DFT results

InNi6Y12 (Im-3) | r2SCAN meta-GGA | enthalpy of formation -0.34 eV atom⁻¹
InPaRu2 (Fm-3m) | r2SCAN meta-GGA | average volume per atom 18.4 Å^3/atom
VBe2 (Fd-3m) | r2SCAN meta-GGA | bulk modulus K 167 GPa
Bi2Na3Pb2Tm (Fmmm) | GGA-PBE (remark: 4f moments left out) | magnetic moment 0.00 μB/atom
CoF6K2Na (Immm) | r²SCAN+U | transport spin polarization for the optimal current direction 0.0 % | max. AM spin splitting 0.00 eV | mean altermagnetic band splitting 0.000 eV
copper(II) metavanadate (P-1) | r2SCAN meta-GGA | average volume per atom 12.3 Å^3/atom
trimanganese silicide (Pm-3n) | GGA-PBE | modulus of elasticity in shear 104.6 GPa | Young modulus 267 GPa
B2MnO6V (P-1) | r²SCAN+U | ρ_calc 3.97 g/cm³ | formation energy with respect to competing phases 29 meV atom⁻¹
perovskite calcium metaplumbate | DD-r²SCANH with spin-orbit coupling | excess of the smallest direct bandgap over the fundamental bandgap at the DD-r2SCANH level 0.00 eV
Co5H2Ru13 (P3m1) | GGA-PBEsol | enthalpy of formation 0.02 eV atom⁻¹
zirconium(III) nitride (P63/mmc) | r2SCAN meta-GGA | enthalpy of formation -1.95 eV atom⁻¹; vs experiment: ZrN (Fm-3m): formation enthalpy -87 kcal/mol (298 K)
Br3KMn (Pnma) | r²SCAN+U+rVV10 | ρ_calc 3.95 g/cm³ | formation energy with respect to competing phases -18 meV atom⁻¹; vs experiment: density 3.87 g/cm³ (NH4CdCl3 type, powder, X-ray)